Computed values

With DD-r2SCAN, we obtain for a W-on-Hf substitution in monoclinic HfO$_{2}$ (P2$_{1}$/c) (μ$_{tot}$(q = +2) = 0 μB, μ$_{tot}$(q = +1) = 1 μB) (remark: the host also self-traps holes; such values missed their lab check) a FWHM at 0 K of the luminescence from hole capture by a centre of charge +1 of 0.54 eV.